Within MACE-MPA-0 (machine-learned potential), a neutral Ga vacancy (site 4 of 6) in Ga6N5Sb (Pm) (24-atom cell, from the pure elements) is found to have an E_f of 2.73 eV.

Within vdW-DF-cx, a neutral Se vacancy (site 3 of 4) in TaSn2S2Se4 (P3m1) (36-atom cell, from the pure elements) (remark: doubtful: it includes the strain energy of another functional's geometry) is found to have an E_f of 1.29 eV.

The V(Ga)[0] defect (site 3 of 3) in HfRh4Ga3 (P4/mmm) (32-atom supercell, elemental reference states) was studied in HSE06 (remark: doubtful: it includes the strain energy of another functional's geometry), where its E_f equals 1.72 eV.

Within optB88-vdW, the Hg(Te)[0] defect in HgTeSe2 (C2/m) (36-atom supercell, elemental reference states) is found to have an E_f of -0.09 eV.

The V(Ba)[0] defect in ordered Ba0.75Sr0.25Au (Im-3m) (32-atom supercell, elemental reference states) was studied in MACE-MPA-0 (machine-learned potential), where its E_f equals 1.42 eV.

The V(Al)[0] defect (next to 1 Al) in Ca5Al4 (C2/m) (36-atom cell, Al-rich growth conditions) was studied in r2SCAN, where its E_f equals 0.82 eV.

Within GAM, the Ca(i)[0] defect in Ca3SnSe4 (Cmmm) (32-atom supercell, elemental reference states) (remark: doubtful: it includes the strain energy of another functional's geometry) is found to have an E_f of 2.46 eV.

Within PBEsol, a neutral Se-on-S antisite in FeSeS (P21/c) (24-atom cell, from the pure elements) is found to have an E_f of 0.53 eV.